hydrolytic cleavage of the aluminum–nitrogen bond of the AlN model compound Al(NH₂)₂(NH₃)-NHAl(NH₂)₂(NH₃) by H2O in an aqueous medium, hydrolysis pathway, in pure water, 3 extra water molecules treated explicitly | ωB97M-V/SMD//B3LYP-D4 (remark: this method missed its lab check; the metal has fewer neighbors than in many solids, so may react far more easily than its film; the metal may hold too few waters; ωB97M-V's barriers on metals are below measured ones; forms with a further bridge, which can be much lower, were left out) | gas-phase electronic contribution to the activation free energy at 25 °C 51.1 kJ/mol | contribution of implicit solvation to the free energy of activation at 25 °C -12.3 kJ/mol | ZPE correction to the activation free energy at 25 °C -4.9 kJ/mol | thermal enthalpy term ΔH‡_therm of the Gibbs energy of activation at 25 °C -0.2 kJ/mol | entropy term (-TΔS) of the free energy barrier at 25 °C -0.6 kJ/mol
the aqueous cleavage of the Si-H bond of SiH(SiH3)2-H (a cluster model of silicon) by HF, 1 further explicit water, etchant at 1 mol/L, direct path with no adduct | ωB97M-V/SMD//B3LYP-D4 (remark: this method missed its lab check) | gas-phase electronic contribution to the activation free energy at 25 °C 182.3 kJ/mol | contribution of implicit solvation to the free energy of activation at 25 °C -76.5 kJ/mol | ZPE correction to the activation free energy at 25 °C 1.3 kJ/mol | thermal enthalpy term ΔH‡_therm of the Gibbs energy of activation at 25 °C 0.7 kJ/mol | entropy term (-TΔS) of the free energy barrier at 25 °C 38.7 kJ/mol
aqueous cleavage of the Si-O bond of Si-OH at a corner of the cube Si8O12, whose other corners bear H (a cluster model of SiO2) by water, associative route in pure H₂O, 3 explicit waters in addition to the reactants | ωB97M-V/SMD//B3LYP-D4 (remark: this method missed its lab check) | gas-phase electronic contribution to the activation free energy at 25 °C 66.6 kJ/mol | contribution of implicit solvation to the free energy of activation at 25 °C -30.9 kJ/mol | ZPE correction to the activation free energy at 25 °C 9.8 kJ/mol | thermal enthalpy term ΔH‡_therm of the Gibbs energy of activation at 25 °C -4.6 kJ/mol | entropy term (-TΔS) of the free energy barrier at 25 °C 56.7 kJ/mol
aqueous-phase H₂O₂/NH₃ oxidation of the Si–Si bond in a SiH₂(OH)-SiH₃ cluster representing silicon, 3 additional explicit water molecules, 1 M preassociated etchant, stepwise oxidation | ωB97M-V/SMD//B3LYP-D4 (remark: this method missed its lab check) | gas-phase electronic contribution to the activation free energy at 25 °C 16.0 kJ/mol | contribution of implicit solvation to the free energy of activation at 25 °C -32.5 kJ/mol | ZPE correction to the activation free energy at 25 °C 11.8 kJ/mol | thermal enthalpy term ΔH‡_therm of the Gibbs energy of activation at 25 °C -2.4 kJ/mol | entropy term (-TΔS) of the free energy barrier at 25 °C 58.2 kJ/mol
the aqueous cleavage of the Ge-Ge bond of Ge(GeH3)(OH)F-GeH3 (a cluster model of germanium) by HF2⁻, 3 further explicit waters, etchant at 1 mol/L, associative path | ωB97M-V/SMD//B3LYP-D4 (remark: this method missed its lab check; ωB97M-V's barriers for Ge and SiGe are far above those from measured etch rates) | gas-phase electronic contribution to the activation free energy at 25 °C -7.4 kJ/mol | contribution of implicit solvation to the free energy of activation at 25 °C 75.2 kJ/mol | ZPE correction to the activation free energy at 25 °C -0.7 kJ/mol | thermal enthalpy term ΔH‡_therm of the Gibbs energy of activation at 25 °C -2.0 kJ/mol | entropy term (-TΔS) of the free energy barrier at 25 °C 59.6 kJ/mol